Simulation summary

## the aqueous cleavage of the Si-Ge bond of Si(OSiH3)(GeH3)2-GeH3 (a cluster model of SiGe under its native oxide) by water, 3 further explicit waters, in pure water, direct path with no adduct
ωB97M-V/SMD//B3LYP-D4 results
remark: this method missed its lab check
Gibbs energy of the reactant complex relative to the separated reactants (25 °C): 25.3 kJ/mol
Gibbs energy of the first transition state relative to the separated reactants (Si-O forms, Si-Ge breaks and H transfer, 25 °C): 86.2 kJ/mol
Gibbs energy of the intermediate relative to the separated reactants (with the bond broken and a new group on the center, 25 °C): 68.5 kJ/mol
Gibbs energy of the second transition state relative to the separated reactants (2 H transfers, 25 °C): 75.4 kJ/mol
Gibbs energy of the product complex relative to the separated reactants (25 °C): -61.0 kJ/mol

## amorphous SiO2 with 4.1 F per nm², C atom (bonded to H, N and C; one of 2 alike) of intact adsorbed pyridine, coverage 0.69 per nm²
PBEsol ΔSCF on r2SCAN+rVV10 geometries results
remark: its lab check passed, but had no case like this; one small patch, and a learned potential made the glass; the surface is metastable, as it has a lower form
core-level C 1s binding energy (from the vacuum level of the adsorbate-free surface, calibrated to one measured line): 292.21 eV

## surface decomposition of NiI2* to NiI* + I* on the Si termination of NiSi2(111)
harmonic transition-state theory on optB88-vdW//rev-vdW-DF2 results
remark: the same calculation in rev-vdW-DF2 missed its lab check on barriers
log10 of the forward rate constant in s⁻¹ (200 °C): 10.1
log10 of the forward rate constant in s⁻¹ (300 °C): 10.5
log10 of the forward rate constant in s⁻¹ (400 °C): 10.8
log10 of the backward rate constant in s⁻¹ (300 °C, per site at unit coverages): 7.6

## the reaction MoCp(CO)2(NO)* + O* → MoCp(CO)(NO)* + CO2* on Mo(110)
harmonic transition-state theory on rev-vdW-DF2 results
remark: this method missed its lab check on barriers; only an estimate, as no saddle converged
log10 of the forward rate constant in s⁻¹ (200 °C, per site at unit coverages): -9.8
log10 of the forward rate constant in s⁻¹ (300 °C, per site at unit coverages): -5.7
log10 of the forward rate constant in s⁻¹ (400 °C, per site at unit coverages): -2.8
log10 of the backward rate constant in s⁻¹ (300 °C, per site at unit coverages): 6.6

## w-Al0.75Sc0.25N:La with La at 16.7% of cation sites, (0001) film at +1% biaxial strain, one quasi-random Al28Sc12La8N48 cell, single domain
GGA-PBEsol results
remark: not checked against measurements
elastic constant C11: 207 GPa
elastic constant C12: 122 GPa
elastic constant C13: 112 GPa
elastic constant C33: 179 GPa
elastic constant C44: 67 GPa

## lone tin atom on a free-standing one-layer 1T-TiS2 membrane with two S vacancies, one in each face and as near each other as possible
HSE06+rVV10 on r2SCAN+rVV10 geometries results
remark: not checked against measurements; the empty opening is metastable
barrier to pass through the sheet from where it lands: 1.56 eV
barrier to pass through the sheet from its deepest site: 1.64 eV

## the gas-phase ion-pair formation e⁻ + HOBr → OH⁺ + Br⁻ + e⁻
B2GP-PLYP-D3(BJ)//ωB97X-D3(BJ) results
remark: not checked against measurements
thermochemical threshold energy at 0 K: 11.67 eV

## bare Ru(0001), reaction MoO2Cl2 → MoO2Cl* + Cl* at a full inhibitor layer of butylphosphonic acid (bound by BuPO3H2 → PC4H10O3* + ½ H2; 5.7 per nm²), 1.57 nm² cell
r2SCAN+rVV10 results
remark: not checked against measurements; includes a rearrangement of the surface; the inhibitors move aside, over an unknown barrier; the reference layer relaxed to a lower form
reaction energy (from the separated reactants to the adsorbed products): -0.52 eV

## Sn (tin) (I41/amd), shear displacement of 1/2[1-11] across the (110) slip plane
r²SCAN results
slip vector length: 4.456 Å

## appearance of O⁺ from gaseous CrO(OH) under electron impact (co-products: Cr(OH) + 2 e⁻)
r2SCAN-D4//ωB97X-D3(BJ) results
remark: not checked against measurements
thermochemical threshold energy at 0 K: 19.31 eV

## amorphous HfO2 with 6.7 OH per 100 Å² of surface, reaction Mo(C6H6)2 → Mo(C6H6)* + C6H6, 1.19 nm² cell
r2SCAN+rVV10 results
remark: not checked against measurements; one patch of a glass that a learned potential made
desorption energy of the gaseous product: 0.55 eV

## loss of F⁻ from SrF2 on gas-phase electron attachment to leave neutral SrF
r2SCAN-D4//ωB97X-D3(BJ) results
remark: not checked against measurements
thermochemical threshold energy at 0 K: 2.61 eV